crystal; symmetry; system; functional; remark; result
OH-terminated amorphous InGaZnO4 (6.9 OH nm⁻²); -; "Zr atom (in C12H33N4Zr; bonded to 4 N, and to 2 O of the surface) of reacted Zr(NEtMe)4 (turned into C12H33N4Zr (with H from the slab, on Ga and O)), adsorption density 0.43 nm⁻²"; HSE06 ΔSCF on r2SCAN+rVV10 geometries; "its lab check passed, but had no case like this; one small patch, and a learned potential made the glass; the surface is metastable, as it has a lower form; its calibration, in a metal, may not carry over; other products may be lower; less sure for a transition metal in a compound"; Zr 3d5/2 core ionization energy (relative to the vacuum level of the surface with no adsorbate, calibrated using one experimental peak) 185.38 eV
AlCo; Pm-3m, No. 221; random distribution of aluminum vacancies, 6.1 per 100 lattice sites, i.e. 12% of the Al sublattice, ferromagnetic initialization; PBEsol; not fully relaxed; "density 6.31 g/cm³; volume dilatation referred to a perfect lattice of as many sites (uncertain by no less than 0.5 percentage points) -3.1 %"
amorphous Ga-Zn oxide (Ga:Zn = 1:2); -; "O atom (bonded to 4 Zn; 3.31 Å from the defect) at interstitial H (charge -1; as a hydroxyl; nearest metals Zn at 2.4 Å, Zn at 2.6 Å, Zn at 2.6 Å, Zn at 2.6 Å and Zn at 2.7 Å)"; r²SCAN; "such values missed their lab check; a learned potential made the glass; metals trap two of the electrons, and in HSE06 such forms are almost never as stable as charge +1; includes a lasting rearrangement of the glass"; "¹⁷O C_Q 1.65 MHz; quadrupolar asymmetry parameter ηQ 0.33"
Σ13 (431)[-111] symmetric tilt grain boundary in bcc Mo; -; uniaxial tension normal to the boundary at 0 K, in-plane lattice fixed, 40-site bicrystal, narrowest width 2.7 Å, boundary spacing 13 Å; r²SCAN; not checked against measurements; relative ideal tensile strength change compared with the pristine crystal tensioned along the same axis in its primitive cell -34.0 %
Zn at the Σ5 (310)[001] symmetric tilt grain boundary in bcc W; -; one solute atom per 0.79 nm²; RPBE; only its sign in r2SCAN was checked against measurements; Rice-Wang change in work of separation per solute atom, solute at its most stable site on either fracture surface (negative if embrittling) -1.88 eV
BHF2(ads) → BF2(ads) + H(ads) on the Rh(111) surface; -; -; RPBE//rev-vdW-DF2; "no saddle, as the path falls straight to the products; a reactant or product has no intact minimum"; peak energy of the proposed reaction pathway with respect to the gaseous reactant 0.01 eV
a-In-Zn-O (cation ratio In:Zn = 1:2); -; "O atom (bonded to 1 In and 3 Zn; to 4 Zn without the defect; 2.26 Å from the defect) at an O vacancy (charge +2; the missing O was bonded to 2 In and 1 Zn; nearest metals In at 2.1 Å, Zn at 2.2 Å, In at 2.3 Å, Zn at 2.6 Å and Zn at 3.2 Å)"; LAK on r2SCAN geometries; "such values missed their lab check; a learned potential made the glass"; ¹⁷O C_Q -2.08 MHz
NbB2; P6/mmm, No. 191; chlorine diffusing interstitially, parallel to [001], where diffusion is fastest, HCl and H2 partial pressures of 1 bar each, dilute-solution approximation, ignoring compound formation; PBEsol + harmonic transition-state theory on rescaled r2SCAN geometries and vibrations; "not checked against measurements; the real crystal is probably full of vacancies, unlike this ideal one; the small cell strains the interstitial, raising its energy; the small cell strains the saddle, raising its energy"; "log10 P (permeability in atoms/m/s, T = 100 °C) -155.6; log10 P (permeability in atoms/m/s, T = 400 °C) -78.9; log10 P (permeability in atoms/m/s, T = 800 °C) -43.2"